r²SCAN+rVV10 run on Sn2I3Cl (space group #12) finished: NN Sn–Cl separation = 2.95 Å, NN Sn–I separation = 3.07 Å
r²SCAN run on LaAuSn (space group #216) finished: NN Au–Sn separation = 3.02 Å, NN La–Au separation = 3.02 Å
r²SCAN+rVV10 run on Rb2Se2 (space group P-62m) finished: Se–Se nearest-neighbor distance = 2.40 Å, NN Rb–Se separation = 3.41 Å
r²SCAN run on Lu3Ni6Si2 (space group #229) finished: NN Ni–Si separation = 2.36 Å, NN Lu–Ni separation = 2.76 Å